Computed values

When cyclo[C(C)CCHCHCHCH]* → CCHCHCHCHCC* on Mo(110) is calculated with optB88-vdW//rev-vdW-DF2 (remark: not checked against measurements), the ΔE$_{rxn}$ (species adsorbed separately) is -0.68 eV.